Computed values

With HSE06, we obtain for marcasite iron disulfide (101) (S-terminated, with Fe beneath, from the bulk band edges) an ionization potential (IP) of 5.63 eV.
Calculations on the (001) surface of tantalum vanadium fluoride (Ta$_{2}$VF$_{12}$) (P$\bar{1}$) (F-terminated, with F, F and Ta beneath, from the bulk band edges) with HSE06 yield an ionization potential (IP) of 6.68 eV.
With r2SCAN, we obtain for the (100) surface of platinum tin selenide (PtSnSe) (Pca2$_{1}$) (SnSe-terminated, with 2 Pt beneath, from the bulk band edges) an ionization potential (IP) of 5.18 eV.
Calculations on the (10$\bar{1}$2) surface of magnesium beryllium nitride (MgBe$_{2}$N$_{2}$) (P$\bar{3}$m1) (N-terminated, with Be beneath, from the bulk band edges) with r2SCAN yield an ionization potential (IP) of 5.07 eV.
With r2SCAN, we obtain for spinel Sc$_{2}$MnS$_{4}$ (111) (terminated by a half layer of Sc, with Mn and 3 S beneath, from the bulk band edges) an ionization potential (IP) of 5.18 eV.
With HSE06, we obtain for the (001) surface of ZnHfN2 (I41/amd) (ending in N over ZnHf, from the bulk band edges) an ionization potential (IP) of 4.19 eV.
Calculations on hexagonal barium aluminate (10$\bar{1}$1) (P6$_{3}$) (terminated by 3 O, with Al beneath, from the bulk band edges) with r2SCAN yield an ionization potential (IP) of 6.07 eV.
Calculations on the (01$\bar{1}$2) surface of silver ruthenium oxide (AgRuO$_{3}$) (R$\bar{3}$) (O-terminated, with O beneath, from the bulk band edges) with HSE06 yield an ionization potential (IP) of 7.10 eV.